Simulation summary

According to HSE06, RbMoSbO6 [P41] has a computed smallest direct gap of 3.80 eV. At the r²SCAN level, BaFe2OS2 [Pmmn] shows a crystal density of 4.48 g/cc, a decomposition energy ΔE_d (compound minus competing phases) of 16 meV per atom and a cohesive energy E_c of 4.85 eV atom⁻¹. At the r2SCAN+rVV10 level, Te5S [C2] shows a mean atomic volume of 32.3 Å^3/atom. According to r2SCAN+U, with HSE06's ε∞, BiFe2SbO6 [R3] has a maximum thickness-mode coupling k_t² for longitudinal bulk acoustic waves of 50.1 %, a piezoelectric voltage coefficient g_33 along the direction of its maximum of 199.1 mV m/N, a max. harvester FoM e31,f²/ε of 58.0 GPa and a maximum thickness-shear mode (TSM) coupling k² of 72.0 %. At the r²SCAN level, YAu2 [I4/mmm] shows a mean atomic volume of 20.9 Å^3/atom. According to a learned potential, on a structure that the potential relaxed and DFT didn't, Nb2In8C [R-3m] has an equilibrium volume V_0 from ML force field relaxation only (no DFT relaxation) of 21.47 Å^3/atom, a MLIP formation energy (MLIP-relaxed structure, no DFT relaxation) of -0.163 eV atom⁻¹ and a ΔE_MLIP vs. competing phases (MLIP-relaxed, not DFT-relaxed) of 40 meV per atom. According to r²SCAN, SrCa3Al3Si5 [Pmm2] has a bulk modulus of 62 GPa. At the r²SCAN level, Mg4HfN4 [P-43m] shows an electron effective mass for density of states calculations of 0.45 m0, a density of states effective mass of holes m_dh of 3.59 m0, a smallest splitting between the lowest and next conduction bands near the conduction band minimum of 0.36 eV, a lightest principal electron mass of 0.49 m0, an effective electron mass m_n* in the direction of largest mass of 0.49 m0 and an abs(E_c↑ − E_c↓) of 0.00 eV.